First-principles data

r2SCAN+rVV10 predicts that chromium-doped wurtzite AlN (8.33% of cation sites) (unstressed, one Al44Cr4N48 SQS, uniform polarity inversion across the flat-layer hexagonal state) (remark: an electronic state is unsure) has a volume per cation site at the transition state of 19.84 Å³, a transition-state c/a ratio of 1.307 and a computed E_gap (at the transition state) of 0.92 eV.

r2SCAN+rVV10//rev-vdW-DF2 predicts that the reaction cyclo[CH2CH2CH2CHCH]* → cyclo[CH2CH2CHCHCH]* + H* on Si-terminated C54-TiSi2(111) (remark: the same calculation in rev-vdW-DF2 missed its lab check) has an activation energy (Ea) relative to the adsorbed reactant state of 1.07 eV and an apparent activation barrier, referenced to the gas-phase reactant of 0.20 eV.

PBE0-D3(BJ) gives gaseous InCl2(hfac) (hfac: hexafluoroacetylacetonato) a total dipole moment of 2.01 D, an E(HOMO) of -8.77 eV, a computed E_gap (HOMO-LUMO) of 5.17 eV, a zero-point energy (ZPE) of 182.7 kJ/mol, a S°_298 of 560 J/(mol K) and a harmonic vibrational frequency of the most intense IR band of 1701 cm^-1.

r2SCAN-D4//PBE0-D3(BJ) predicts that the gas-phase reaction TiCl3(OEt) → TiHCl3 + MeCHO (remark: not checked against measurements) has an enthalpy of reaction at 298 K of 266.3 kJ/mol.

B2GP-PLYP-D3(BJ)//ωB97X-D3(BJ) predicts that the reaction GeCl2(CO)(g) + e⁻ → GeCl2⁻(g) + CO⁺(g) + e⁻ (remark: not checked against measurements) has a 0 K thermochemical limit for the reaction of 12.75 eV.

LDA predicts that monoclinic (P21/c) Hf0.5Zr0.5O2 with Ce on 6.25% of the cation sites (clamped to the polar phase's (001) plane at 0% biaxial strain, in its own lowest orientation, one quasi-random Hf15Zr15Ce2O64 cell) (remark: not checked against measurements) has a total energy difference with respect to the Pca2_1 ferroelectric film of -24.0 meV per formula unit.

ωB97M-V//ωB97X-D3(BJ) predicts that gaseous InF(OH) (name: fluoro(hydroxo)indium) has an E(cation//cation) − E(cation//neutral) of -1.03 eV and a negative-ion energy change on relaxing from the neutral's geometry of -0.49 eV.

optB88-vdW//rev-vdW-DF2 gives the (CH3)3CNH2/Mo(111) adsorption system (remark: the same calculation in rev-vdW-DF2 missed its lab check on binding energies) an adsorption free energy in the harmonic approximation at 200 °C and 10 Pa of -0.17 eV, an adsorption free energy in the harmonic approximation at 300 °C and 10 Pa of 0.08 eV and an adsorption free energy in the harmonic approximation at 400 °C and 10 Pa of 0.33 eV.

transition-state theory on RPBE//r2SCAN+rVV10 predicts that the ligand transfer O* + NbF5 → O-NbF4* + F*, which hands F to a top Cu atom (originally bonded to 3 O) on clean CuO(111) slab (in-plane supercell area: 1.39 nm2) (remark: not checked against measurements; a higher saddle may lie on the way; its electronic state is in doubt; r2SCAN+rVV10 distorts this crystal's cell) has a log10 k_ads→TS (s⁻¹) at 150 °C, adsorbed state as reactant of 3.1, a log10 k_ads→TS (s⁻¹) at 250 °C, adsorbed state as reactant of 4.8 and a log10 k_ads→TS (s⁻¹) at 350 °C, adsorbed state as reactant of 6.0.

LAK ΔSCF on r2SCAN geometries gives an In atom (with a share of the trapped electrons; neighbours O at 2.06, 2.15 and 2.16 Å; nearest metal In at 2.87 Å; 3.64 Å from the defect) at an O vacancy holding one H (charge -1; as H on metal; the missing O was bonded to 2 In and 1 Zn; nearest metals In at 2.0 Å, In at 2.1 Å, Zn at 2.4 Å, Ga at 2.8 Å and Ga at 2.9 Å) in amorphous InGaZnO4 (remark: not checked against measurements; a learned potential made the glass; metals trap two of the electrons, and in HSE06 such forms are almost never as stable as charge +1; without the cell's charged background, about 0.2 eV higher per unit of positive charge) an indium 3d core-level binding energy minus its mean value in the film without defects of -0.53 eV.

LAK gives Ga9Pt2Y3 in Immm (relaxed using the r2SCAN functional, a the shortest axis and c the longest) a ballistic-limit conductance per cross-sectional area, current crossing the (001) plane of 0.252 ×10¹⁵ S/m², a ballistic-limit conductance per cross-sectional area, current crossing the (100) plane of 0.430 ×10¹⁵ S/m², a ballistic-limit conductance per cross-sectional area, current crossing the (010) plane of 0.382 ×10¹⁵ S/m², a ballistic-limit conductance per cross-sectional area, current crossing the (110) plane of 0.425 ×10¹⁵ S/m², a ballistic-limit conductance per cross-sectional area, current crossing the (101) plane of 0.414 ×10¹⁵ S/m² and a ballistic-limit conductance per cross-sectional area, current crossing the (011) plane of 0.357 ×10¹⁵ S/m².

transition-state theory on HSE06-D3(BJ)//r2SCAN+rVV10 predicts that the reaction MoCl5 → MoCl4* + Cl* at a full inhibitor layer of butanoic acid (bound by nPrCOOH + OH* → C4H7O2* + H2O; 4.5 per nm²), less one molecule per cell, on amorphous Al2O3 with 7.2 OH per nm² (1.11 nm² cell, gas at 10 Pa) (remark: not checked against measurements; no saddle was found; one patch of a glass that a learned potential made; the product can fall back, so it assumes a further step that takes 1 s; the products lie above the transition state; the reference layer relaxed to a lower form; the slab has a lower form; with estimated vibrations) has a log10 of the site-normalized net reaction rate in s⁻¹ at 250 °C, with competing channels neglected of -13.7, a log10 of the site-normalized net reaction rate in s⁻¹ at 400 °C, with competing channels neglected of -12.8 and a log10 of the site-normalized net reaction rate in s⁻¹ at 550 °C, with competing channels neglected of -12.9.

HSE06 on r2SCAN geometries predicts that an O atom (bonded to 3 In and 1 Zn; 3.02 Å from the defect) at an O vacancy holding two H (charge +2; as one H on metal and a hydroxyl; the missing O was bonded to 2 In and 1 Ga; nearest metals Ga at 1.7 Å, In at 2.1 Å, Zn at 3.2 Å, In at 3.3 Å and Zn at 3.4 Å) in amorphous In-Ga-Zn oxide (In:Ga:Zn = 5:1:6) (remark: such values missed their lab check; a learned potential made the glass; the sign means little, as η is near 1) has a C_Q(¹⁷O) of -2.79 MHz.

PBE0-D3(BJ) gives gaseous BCl2(OH) a shortest B-Cl bond length (center to ligand) of 1.745 Å, an upper end of the range of central B to ligand Cl distances of 1.761 Å, a B-L bond length (L bound through O) of 1.341 Å, an intrinsic atomic orbital charge on the central B of 0.37 e and a QTAIM charge on the central B of 2.19 e.

rev-vdW-DF2 predicts that Ru(EtCp)2 adsorbed on Ru(0001) precovered with 10.1 H per nm² (1.59 nm² cell) (remark: this method missed its lab check on clean surfaces; the search may have missed a lower arrangement of the layer) has an adsorption energy E_ads (negative = bound) of -1.25 eV and an adsorption energy relative to that on the clean surface (positive = destabilized) of 0.20 eV.

r2SCAN+rVV10 predicts that monoclinic (P21/c) ZrO2 with Sn on 6.25% of the cation sites and uncompensated vacancies on 1.56% of the O sites (stress-free, one quasi-random Zr30Sn2O63 cell) has a mean Bader net atomic charge on tin of 2.04 e, a mean Bader net atomic charge on zirconium of 2.68 e and a mean Bader net atomic charge on oxygen of -1.34 e.